Simulation summary

(001)-oriented monoclinic HfO$_{2}$ on amorphous SiO$_{2}$, O vacancy with added 2 H (charge +4; 0.5 Å into the amorphous SiO2 from the interface; nearest its centre are H at 0.9 Å, O at 1.5 Å and O at 2.1 Å) in a stack by PBEsol on HSE06 geometries (remark: atoms' shifts narrowly missed their lab check; one small model of the interface; atoms move off their sites; the passivant doesn't stay bonded at the defect) → defect-induced initial-state O 1s core-level shift for one atom 6.2 Å from the defect center 1.08 eV, defect-induced initial-state O 1s core-level shift for one atom 6.8 Å from the defect center 0.83 eV
SiO2 on the polar faces of GaN, O vacancy (charge +2; 2.7 Å into the amorphous SiO2 from the interface at the N face (000-1) of GaN; nearest its centre are O at 1.7 Å, Si at 1.9 Å and O at 2.4 Å) in a stack by PBEsol on HSE06 geometries (remark: atoms' shifts narrowly missed their lab check; one small model of the interface) → defect-induced initial-state O 1s core-level shift for one atom 1.7 Å from the defect center 1.92 eV, defect-induced initial-state Si 2p core-level shift for one atom 1.9 Å from the defect center 1.62 eV, initial-state O 1s core-electron binding energy shift (ΔCEBE) induced by the defect on one atom lying 2.4 Å from its centre, the lower in value of 2 classes at that radius 1.44 eV, initial-state O 1s core-electron binding energy shift (ΔCEBE) induced by the defect on one atom lying 2.4 Å from its centre, the higher in value of 2 classes at that radius 2.92 eV, initial-state O 1s core-electron binding energy shift (ΔCEBE) induced by the defect on one atom lying 2.5 Å from its centre, the lower in value of 2 classes at that radius 1.21 eV, initial-state O 1s core-electron binding energy shift (ΔCEBE) induced by the defect on one atom lying 2.5 Å from its centre, the higher in value of 2 classes at that radius 1.42 eV
SiO$_{2}$/Si(110) interface, Si dangling bond (backed by three O) with added F (charge 0; 4.6 Å into the amorphous SiO2 from the interface; nearest its centre are F at 0.8 Å, Si at 0.8 Å and O at 2.0 Å) in a stack by PBEsol on HSE06 geometries (remark: atoms' shifts narrowly missed their lab check; one small model of the interface) → defect-induced initial-state O 1s core-level shift for one atom 4.0 Å from the defect center -0.03 eV, initial-state O 1s core-electron binding energy shift (ΔCEBE) induced by the defect on one atom lying 4.2 Å from its centre, the lower in value of 2 classes at that radius -0.04 eV, initial-state O 1s core-electron binding energy shift (ΔCEBE) induced by the defect on one atom lying 4.2 Å from its centre, the higher in value of 2 classes at that radius 0.05 eV